{"formula": "Ti3FeN", "sg": "Cmcm", "case": "(110) surface, 11.4 Å film", "xc": "HSE06", "mean density of states in a window of roughly ±0.2 eV centred on EF [states/eV per atom]": 0.499}
{"formula": "ZrCoGa2(010) slab", "sg": "Cmcm", "case": "9.4 Å film", "xc": "r2SCAN", "mean density of states in a window of roughly ±0.2 eV centred on EF [states/eV per atom]": 0.740}
{"formula": "ZnInSn(110) slab", "sg": "F-43m", "case": "13.9 Å film", "xc": "HISS", "remark": "doubtful", "mean density of states in a window of roughly ±0.2 eV centred on EF [states/eV per atom]": 0.395}
{"formula": "HfAgZn", "case": "(100) surface slab, about 8 Å thick (on the ordered crystal's own axes), with Cu for the outermost Ag", "xc": "vdW-DF2", "mean density of states in a window of roughly ±0.2 eV centred on EF [states/eV per atom]": 0.880}
{"formula": "Mg3HfNi4", "sg": "P4/mmm", "xc": "HSE06", "mean density of states in a window of roughly ±0.2 eV centred on EF [states/eV per atom]": 0.525}
{"formula": "Pd5Au2Sb", "sg": "I4/mmm", "case": "(100) surface, 6.1 Å film", "xc": "HSE06", "mean density of states in a window of roughly ±0.2 eV centred on EF [states/eV per atom]": 0.317}
{"formula": "HfRhSi", "case": "(100) film, about 13 Å thick, with Nb for the outermost Hf", "xc": "PBEsol", "mean density of states in a window of roughly ±0.2 eV centred on EF [states/eV per atom]": 0.645, "spin polarization near the Fermi level [%]": 5.11, "maximum local spin moment [μ_B]": 0.348}
{"formula": "Nb2IrPd", "case": "(110) surface slab, about 8 Å thick, with V for the outermost Nb", "xc": "r2SCAN", "mean density of states in a window of roughly ±0.2 eV centred on EF [states/eV per atom]": 0.848}